Calculated properties

V3Mo3Al (P-1), (010) surface, 11.3 Å film
functional: r2SCAN
work function: 4.18 eV

TiAg, (101) film, about 14 Å thick, with Cd for the outermost Ag
functional: HSEsol
work function: 4.15 eV